DFT results

1. surface reaction cyclo[CH2CH2CH2CHCHCH](ads) → chd(ads) + H(ads) on Ru(0001), chd: 1,3-cyclohexadiene: rev-vdW-DF2 (remark: this method missed its lab check) transition-state energy relative to the adsorbed reactant 0.46 eV
2. reaction Mo(cyclo[CCHCHCHCHCH])* → Mo* + cyclo[CCHCHCHCHCH]* on Mo(321) precovered with 7.2 C per nm², simulation cell of 1.11 nm² in the surface plane: RPBE//rev-vdW-DF2 (remark: the surface itself rearranges; the layer rearranges into a higher form than its reference, and a lower one may exist; the barrier may be far too high, as the path may not begin at the reactant's lowest pose) transition-state energy relative to the adsorbed reactant 0.97 eV, reverse activation energy relative to the separately adsorbed products 1.24 eV